First-principles data

Within PBEsol, Al2Ag3NiTi6 in I4mm is found to have a bulk modulus of 126 GPa.
Within PET-MAD-S 1.6+D3(BJ) (machine-learned potential), In2Al6As6BiSb in Cm is found to have a bulk modulus of 61 GPa.
Within PBEsol, Ag2RhMg3 in P4/mmm is found to have a bulk modulus of 85 GPa.
Pt2Ni6La4SiGe7 in I-42m was studied in SevenNet-0 (machine-learned potential), where its bulk modulus equals 117 GPa.
Al3CoSc2 in P63/mmc was studied in MACE-MPA-0 (machine-learned potential), where its bulk modulus equals 109 GPa.
Within EAM (force field), Ni3PdCo in R3m is found to have a bulk modulus of 162 GPa.
Pt3Ag7 in Pmm2 was studied in PBEsol, where its bulk modulus equals 159 GPa.
Within PBEsol, Ga5CuCo4 in P4/mmm is found to have a bulk modulus of 176 GPa.
Al3AsP2 in Cc was studied in PBEsol, where its bulk modulus equals 82 GPa.
Within r²SCAN, Al2RhW in Cmmm is found to have a bulk modulus of 206 GPa.
Within PET-OMat-S (machine-learned potential), NiPd4Fe4 in I4/mmm is found to have a bulk modulus of 157 GPa.
InLaCa2Se3S in Pm was studied in r²SCAN, where its bulk modulus equals 47 GPa.
Rh6Ta7 in R-3m was studied in PET-MAD-S 1.6 (machine-learned potential), where its bulk modulus equals 243 GPa.
As7P in P1 was studied in vdW-DF2, where its bulk modulus equals 23 GPa.
InAlPt5Pd in Immm was studied in PBEsol, where its bulk modulus equals 231 GPa.
Within MACE-MPA-0 (machine-learned potential), V6AlFeN2 in Amm2 is found to have a bulk modulus of 176 GPa.
Al2InAs3 in Pmn21 was studied in PET-OMat-S (machine-learned potential), where its bulk modulus equals 60 GPa.
TaTi2Si4Ge2 in C2 was studied in r²SCAN, where its bulk modulus equals 156 GPa.
ZnCd3SSe3 in Amm2 was studied in PBEsol, where its bulk modulus equals 56 GPa.
Within PET-OMat-S (machine-learned potential), PdNa2H6 in Fm-3m is found to have a bulk modulus of 22 GPa.
Within PET-OMat-S (machine-learned potential), Cu3Pd5Sn3 in Cm is found to have a bulk modulus of 129 GPa.
Within PET-OMAD-S (machine-learned potential), RhMg2 in Cmcm is found to have a bulk modulus of 86 GPa.
LuFrSe2 in R-3m was studied in PET-MAD-S 1.6+D3(BJ) (machine-learned potential), where its bulk modulus equals 35 GPa.
SnBe2SiSbAs3 in P1 was studied in PET-MAD-S 1.6 (machine-learned potential), where its bulk modulus equals 66 GPa.
PbCdCs2O4 in P2/m was studied in r²SCAN, where its bulk modulus equals 79 GPa.
AlGa5P4As2 in Cm was studied in PET-OMat-S (machine-learned potential), where its bulk modulus equals 71 GPa.
Ti3Hf3Ge2Si in P-62m was studied in PBEsol, where its bulk modulus equals 148 GPa.
Within PET-OMat-S (machine-learned potential), In5NP3As in R3m is found to have a bulk modulus of 61 GPa.
CaSrBa4O6 in C2/m was studied in PBEsol, where its bulk modulus equals 81 GPa.
Within r²SCAN, Cs2KRbCa4Bi4 in I4mm is found to have a bulk modulus of 17 GPa.
Li6AsSb in P-6m2 was studied in PBEsol, where its bulk modulus equals 33 GPa.
Within PET-MAD-S 1.6 (machine-learned potential), KRbC2 in Pnma is found to have a bulk modulus of 21 GPa.